Within GGA-PBEsol, KGaS2 (Pna21, orthorhombic) is found to have an electron effective mass m* of 0.37 m_e.

Within HSE, LaNiO6I (P312) is found to have an electron effective mass m* of 0.71 m_e.

Within rVV10, an isolated sheet of ordered WSe0.5Te1.5 (P2/m, monoclinic) (N = 2 layers) is found to have an electron effective mass m* of 0.52 m_e.

Within HLE16, Sn3SiGe2N8 (Cm, monoclinic) is found to have an electron effective mass m* of 0.16 m_e.

Within GGA-PBEsol, K3Ag3Sb2 (R-3m, rhombohedral) is found to have an electron effective mass m* of 0.24 m_e.

Within rMS-RPBEl, ScAl4As3Se3 (Pmm2, orthorhombic) (remark: doubtful) is found to have an electron effective mass m* of 0.64 m_e.

ordered GaSe0.5S0.5 (R3m, rhombohedral) was studied in DFT-LDA (remark: doubtful), where its electron effective mass m* equals 0.34 m_e.

Within vdW-DF2, AlNbO4 (I41md, tetragonal) is found to have an electron effective mass m* of 1.74 m_e.

KHg2AlS4 (I222, orthorhombic) was studied in HSEsol+SOC, where its electron effective mass m* equals 0.29 m_e.

An isolated sheet of 4H-AgI (P63mc, hexagonal) (N = 3 layers) was studied in HSE06+D3, where its electron effective mass m* equals 0.29 m_e.

KTaN2 (I-42d, tetragonal) was studied in r²SCAN (remark: doubtful), where its electron effective mass m* equals 0.61 m_e.

An isolated sheet of Ga6Te4SeS (Cm, monoclinic) (1-layer-thick film) was studied in r2SCAN+D3(BJ), where its electron effective mass m* equals 0.38 m_e.

Within rev-vdW-DF2, an isolated sheet of CdI2-type HfSe2 (1-layer-thick film) is found to have an electron effective mass m* of 0.32 m_e.

VMoF6 (R-3, rhombohedral) was studied in r2SCAN+rVV10 (remark: doubtful), where its electron effective mass m* equals 2.19 m_e.

Within DFT-LDA, Re2SSeTe2 (P-1, triclinic) is found to have an electron effective mass m* of 1.25 m_e.

Within GGA-PBEsol, SrGa2O4 (Fd-3m, cubic) is found to have an electron effective mass m* of 0.28 m_e.

Within optPBE-vdW, Sr4NiS6 (R-3c, rhombohedral) is found to have an electron effective mass m* of 0.63 m_e.

An isolated sheet of GeBi2S4 (R-3m, rhombohedral) (1-layer-thick film) was studied in HSE, where its electron effective mass m* equals 0.16 m_e.

Within HSE06+D3(BJ), an isolated sheet of HfSeHBr (R3m, rhombohedral) (1-layer-thick film) is found to have an electron effective mass m* of 0.35 m_e.

Within r²SCAN, LaY3Zr4O14 (R-3m) is found to have an electron effective mass m* of 0.78 m_e.

ordered GaP0.2As0.8 (Imm2, orthorhombic) was studied in r²SCAN, where its electron effective mass m* equals 0.07 m_e.

HgVO3 (P-1, triclinic) was studied in r2SCAN+D3(BJ), where its electron effective mass m* equals 1.60 m_e.

Within DFT-LDA, an isolated sheet of GeBiTe3 (P-31m, trigonal) (1-layer-thick film) is found to have an electron effective mass m* of 0.11 m_e.

Within r²SCAN, Mg4SeO3 (Pm-3m) is found to have an electron effective mass m* of 0.29 m_e.